DFT results

[r²SCAN] monoclinic Sr3Ir2O7 (C2/c, no. 15), (100) surface plane: adsorption energy of intact H2 (r²SCAN) = -0.09 eV
[r²SCAN] rhombohedral CrZr6Br12 (R-3, no. 148), (10-11) surface plane: adsorption energy of intact H2 (r²SCAN) = -0.10 eV
[r²SCAN] monoclinic Y2Bi2O (C2/m, no. 12), (20-1) surface plane: adsorption energy of intact H2 (r²SCAN) = -0.09 eV
[r²SCAN] trigonal La5Pt2Bi3Sb2 (P-3m1, no. 164), (01-14) surface plane: adsorption energy of intact H2 (r²SCAN) = -0.12 eV
[r²SCAN] orthorhombic LaInO3 (Pnma), (121) surface: adsorption energy of intact H2 (r²SCAN) = -0.13 eV
[r²SCAN] hexagonal ordered GaSe0.75S0.25 (P63mc, no. 186), (11-20) surface plane: adsorption energy of intact H2 (r²SCAN) = -0.08 eV
[r²SCAN] Pr12In5As9 (P31m), (2-1-13) surface: adsorption energy of intact H2 (r²SCAN) = -0.15 eV
[r²SCAN] orthorhombic ZrSn2 (Fddd, no. 70), (311) surface plane: adsorption energy of intact H2 (r²SCAN) = -0.43 eV